First-principles data

Crystal, Space group, Case, Functional, Remark, Result
amorphous In-Ga oxide (In:Ga = 3:1), -, "O atom (bonded to 4 In at 2.08 to 2.23 Å), defect-free, quenched sample 5", DFT (r2SCAN), "such values missed their lab check; a learned potential made the glass; the sign means little, as η is near 1", C_Q(¹⁷O) 0.72 MHz; EFG tensor asymmetry 0.98
alpha-quartz SiO₂, P3₂21, "P-H pair (P_Si–Hᵢ), overall spin moment 0 μB when the defect charge is 0, 1 μB when it is -1", DFT (r2SCAN), one charge is never the lowest (negative U); such energies were too low in their lab check, vertical absorption energy for exciting an electron from the defect at charge -1 to the conduction band 2.58 eV; vertical emission energy for radiative capture of a hole by the defect in charge state -1 4.03 eV
wurtzite AlN, P6₃mc, "Be-O pair (BeAl–ON), energetically preferred configuration in each charge state", DD-r²SCAN, not checked against measurements, minimum principal component of the elastic dipole tensor for q = 0 (positive = expansive) -7.7 eV; intermediate eigenvalue of the elastic dipole tensor in charge state 0 (positive for lattice expansion) -7.6 eV; largest eigenvalue of the defect force-dipole tensor at charge 0 (positive when the defect expands the lattice) -0.9 eV
"Ru(0001) with 0.25 ML of O in hcp hollows, (2×2)", -, "band of the antisymmetric deformation of CH3 bonded to three Ru (the lower in wavenumber of 2 such; one mode per cell) at the reacting site after the step AlMe3 → AlMe2* + Me*, 1.0 nm² supercell", DFT (PBEsol), such values missed their lab check in r2SCAN+rVV10; the product may have lower forms, harmonic vibrational frequency 1168 1/cm
"indium zinc oxide (amorphous, 1 In per 5 Zn)", -, "O atom (bonded to 4 Zn at 1.92 to 2.03 Å) (the higher in coupling of 2 such), quenched structure 3, no defects", HSE06 on r²SCAN geometries, "such values missed their lab check; a learned potential made the glass; the sign means little, as η is near 1", C_Q(¹⁷O) -1.70 MHz
amorphous InGaZnO_x (In/Ga/Zn molar ratio 2/1/2), -, "Zn atom (bonded to 4 O; 2.43 Å from the defect) at interstitial H (charge -1; as a hydroxyl; nearest metals Zn at 2.4 Å, In at 2.5 Å, Zn at 2.7 Å, In at 2.9 Å and In at 3.0 Å)", DFT (r2SCAN), "not checked against measurements; a learned potential made the glass; it may ionize in a larger cell; metals trap two of the electrons, and in HSE06 such forms are almost never as stable as charge +1; without the cell's charged background, about 0.2 eV higher per unit of positive charge; with the core hole its sign may differ", Zn 1s XPS binding energy shift (initial-state approximation) referenced to the mean of all Zn sites in the defect-free film 0.24 eV; defect-induced initial-state shift in the Zn 1s binding energy of the same atom 0.35 eV
2H-MoS₂ (P63/mmc) with 6.25% of the S atoms replaced by Cl (2.3×10²¹ cm⁻³), -, "bulk, supercell with neutral dopants, fixed undoped r2SCAN+rVV10 lattice, Wyckoff site symmetry 3m, spin-orbit coupling omitted", LAK on r²SCAN+rVV10 geometries, "not checked against measurements; another form is close in energy, and other methods may prefer it; its carriers are neither clearly free nor bound", calculated average energy above Ev of the dopant-induced gap band in the majority-spin channel 0.83 eV; calculated lower edge of the majority-spin in-gap impurity band relative to the VBM 0.45 eV; calculated top of the majority-spin in-gap impurity band relative to the VBM 1.32 eV; electron occupancy of the in-gap impurity band in the majority-spin channel 81 %; Cl contribution to the majority-spin impurity band in the band gap 8 %; fraction of the majority-spin in-gap impurity band localized on the nearest neighbors of Cl 77 %
bare 4H-SiC(11-20), -, "surface Si atom (bonded to 3 C, and to C and Zn of the adsorbate; level with the adsorbate-free surface's top heavy atom) beside reacted ZnEt2 (split into C2H5Zn (on C and Si) and C2H5 (on Si)), coverage 0.93 per nm²", r²SCAN ΔSCF on r²SCAN+rVV10 geometries, "its lab check passed, but had no case like this; other products may be lower", "EB(Si 2p3/2) (adsorbate-free surface E_vac = 0, calibrated to one experimental line) 105.31 eV; Si 2p3/2 binding energy shift relative to the substrate peak -0.23 eV; Si 2p3/2 BE shift from the substrate line (initial-state part only) -0.41 eV; final-state relaxation term in BE(Si 2p3/2) − BE(substrate Si 2p3/2) 0.18 eV"
WC, P6̄m2, "isostructural with WC, tensile axis [0001], superposed isotropic pressure held at 4 GPa, remaining stresses relaxed, stress and strain with respect to the hydrostatically compressed crystal", DFT (r2SCAN), not checked against measurements; approximate; only a few wavevectors were tested, "ideal strength (true stress, limited by phonon instability) 87.3 GPa; engineering strain at which the crystal first becomes unstable in tension 12.8 %"
"H-transfer step from adsorbed CCHCHO to the Pt(111) surface, CCHCHO* → CCHCO* + H*", -, -, harmonic transition-state theory on rev-vdW-DF2, this method missed its lab check on barriers, log10 k_fwd (s⁻¹) at 200 °C 8.8; log10 k_fwd (s⁻¹) at 300 °C 9.7; log10 k_fwd (s⁻¹) at 400 °C 10.3; base-10 logarithm of the per-site reverse rate constant in s⁻¹ at 300 °C and unit coverages 5.0
"CH4 adsorbed on fluorinated α-Al2O3(1-102), with 8.2 terminal F and 8.2 bridging F per nm²", -, "coverage 0.82 per nm², intact", r²SCAN+rVV10, "the surface is metastable, as it has a lower form", "Q_Bader(adsorbate), net 0.01 e; change in vacuum level on adsorption -0.05 eV"
Ru(cyclo[C(CH₂CH₂)CHCHCHCH]) adsorbed on Al/Ru-terminated RuAl(110), -, -, rev-vdW-DF2, -, "adsorbate net charge from Bader charge analysis -0.65 e; adsorbate-induced work function change, one adsorbate per 1.01 nm² -1.01 eV; wavenumber of the stiffest harmonic adsorbate mode 3157 1/cm"
"indium zinc oxide (amorphous, 1 In per 1 Zn)", -, "In atom (neighbours O at 2.05, 2.13 and 2.21 Å; nearest metal Zn at 2.95 Å; 2.86 Å from the defect) with the most spin in its sphere at an O vacancy holding one H (charge 0; as H on metal; the missing O was bonded to 2 In and 1 Zn; nearest metals Zn at 1.9 Å, In at 2.1 Å, In at 2.9 Å, In at 3.2 Å and In at 3.4 Å)", LAK on r²SCAN geometries, not checked against measurements; a learned potential made the glass; it may ionize in a larger cell; the isotropic part lacks core polarization; this form is never the stable one in HSE06, ¹¹⁵In hyperfine tensor average (Axx + Ayy + Azz)/3 7878 MHz; smallest-magnitude eigenvalue of the In-115 hyperfine matrix 7775 MHz; middle eigenvalue of the In-115 hyperfine matrix (ordered by magnitude) 7778 MHz; ¹¹⁵In hyperfine coupling tensor principal component (largest in magnitude) 8081 MHz
Si(100)-(2×1):H with one H bonded to each Si of every dimer, -, "band of the skeletal bend at Si bonded to C, two O and Si (mixed with the motion of the slab's own bonds; the 3rd highest in wavenumber of 3 such; one mode per cell) at the reacting site after the step Si-H* + SiPh(OMe)3 → Si-SiPh(OMe)2* + MeOH, 1.2 nm² supercell", rev-vdW-DF2, "the product may have lower forms; less sure, as it couples to atoms that were held", harmonic vibrational frequency 297 1/cm
F-covered GaN(0001) having three F atoms for each four uppermost Ga, -, "ligand transfer F* + Hacac → acac* + HF, which hands acac to a top Ga atom (originally bonded to 3 N and 3 F), surface unit cell of 1.40 nm²", HSE06-D3(BJ)//r²SCAN+rVV10, not checked against measurements; the polar slab has an unscreened field, "lowest bound-state energy found, referenced to the separated reactants -3.31 eV"
monoclinic ZrO2, P21/c, "Cl on O's site next to a vacancy of O, charge +2, spin 1/2, on the O site with 3 Zr at a mean 2.09 Å and the O site with 3 Zr at a mean 2.09 Å, about C1 symmetry, nucleus: Zr with 5 O at 2.02 to 2.14 Å and 1 Cl at 2.43 Å, 3.61 Å from the atom with the most spin", DD-PBE0 on HSE06 geometries, "hardly checked against measurements for such a metal; the orbital term is left out, and may be large; the isotropic part lacks core polarization", axial hyperfine parameter b of ⁹¹Zr (defined by A∥ = a + 2b) -6.68 MHz